DFT results

Within r2SCAN meta-GGA, sodium bismuth disulfide in #43 is found to have a density of 5.10 g/cm³, an energy above competing phases of 17 meV/atom and a cohesive energy of 3.18 eV/atom.
NaCu31O48 in R3 was studied in r2SCAN+U, where its density equals 6.05 g/cm³ and its states at Fermi level equals 0.193 per eV per atom.
BeCd7PbSi7As12P4 in #1 was studied in B3LYP, where its density equals 4.76 g/cm³ and its energy above competing phases equals 44 meV/atom.
Within r2SCAN+U, FeTi2O6 in #136 is found to have a density of 4.40 g/cm³.
NaAlTe2 in #146 was studied in r2SCAN+rVV10, where its density equals 3.38 g/cm³, its energy above competing phases equals 91 meV/atom and its cohesive energy equals 3.19 eV/atom.
Within r2SCAN meta-GGA, TlBa2TaO6 in #148 is found to have a density of 8.39 g/cm³, an energy above competing phases of -38 meV/atom and a cohesive energy of 5.77 eV/atom.
Sr9Bi2Te6 in P-31m was studied in r2SCAN+rVV10, where its density equals 4.76 g/cm³, its energy above competing phases equals 85 meV/atom and its cohesive energy equals 3.89 eV/atom.
Within r2SCAN+rVV10, KNa2NbS4 in #114 is found to have a density of 2.64 g/cm³, an energy above competing phases of -7 meV/atom and a cohesive energy of 4.14 eV/atom.
Within r2SCAN meta-GGA, Mg2GeO4 in Fd-3m is found to have a density of 4.39 g/cm³, an energy above competing phases of -20 meV/atom and a cohesive energy of 5.22 eV/atom. Experimentally, Mg2GeO4 (Fd-3m) has a density of 4.38 g/cm³ (spinel).
Hf6MnOs5 in Immm was studied in r2SCAN meta-GGA, where its density equals 17.07 g/cm³, its energy above competing phases equals 11 meV/atom, its cohesive energy equals 7.49 eV/atom and its states at Fermi level equals 0.23 per eV per atom.
Within GGA-PBEsol, Hf6Zr7AsN12 in #187 is found to have a density of 10.27 g/cm³, an energy above competing phases of 35 meV/atom and a states at Fermi level of 0.18 per eV per atom.
Li2GaAlO4 in Imma was studied in r2SCAN meta-GGA, where its density equals 4.34 g/cm³, its energy above competing phases equals 32 meV/atom and its cohesive energy equals 5.16 eV/atom.
Sc2NH2 in #166 was studied in vdW-DF-cx, where its density equals 3.04 g/cm³, its energy above competing phases equals 173 meV/atom and its states at Fermi level equals 0.32 per eV per atom.
Within r2SCAN meta-GGA, AcGe3 in #139 is found to have a density of 7.90 g/cm³, a cohesive energy of 4.20 eV/atom and a states at Fermi level of 0.317 per eV per atom.
Li3IrPd4Cd4In4 in Fm-3m was studied in rev-vdW-DF2, where its density equals 9.32 g/cm³, its energy above competing phases equals 17 meV/atom and its states at Fermi level equals 0.33 per eV per atom.
PbO in Pnma was studied in r2SCAN meta-GGA, where its density equals 9.23 g/cm³ and its cohesive energy equals 4.03 eV/atom. In experiments on PbO (litharge, tetragonal, P4/nmm), the density is 9.14 g/cm³ (specific gravity). In experiments on PbO (phase not stated), the cohesive energy is 662 kJ/mol (heats of formation).